Calculations on W(CO)6 on the bare palladium (111) surface (not dissociated, surface concentration 0.95E14 cm-2) with vdW-DF2 (remark: at best metastable, as a reacted form is lower in r2SCAN+rVV10) yield a shortest bond from adsorbate C to surface Pd of 2.04 Å.